| Compound | System | Functional | Remark | Result |
|---|---|---|---|---|
| pristine TiN(100) | (benzene)(1,3-cyclohexadiene)ruthenium adsorbed on a full inhibitor layer of acetic acid (bound by AcOH → C2H3O2* + ½ H2; 5.6 per nm²), less one molecule per cell,, surface cell area 1.78 nm² | transition-state theory on r²SCAN+rVV10 | not checked against measurements; its electronic state is in doubt; with estimated vibrations | Arrhenius activation energy of molecular desorption (250 °C) 1.01 eV; log10 of the prefactor of molecular desorption in s⁻¹ (250 °C) 17.9; log10 of the rate constant of molecular desorption in s⁻¹ (150 °C) 5.8; log10 of the rate constant of molecular desorption in s⁻¹ (250 °C) 8.2; log10 of the rate constant of molecular desorption in s⁻¹ (350 °C) 9.7 |
| gaseous Ru(C6H6)(chd) | name: (benzene)(1,3-cyclohexadiene)ruthenium | ωB97M-V//ωB97X-D3(BJ) | - | Ru 4d share of the orbital emptied by vertical ionization 49 %; C 2p share of the orbital emptied by vertical ionization 43 %; root-mean-square radius of the orbital emptied by vertical ionization 1.9 Å |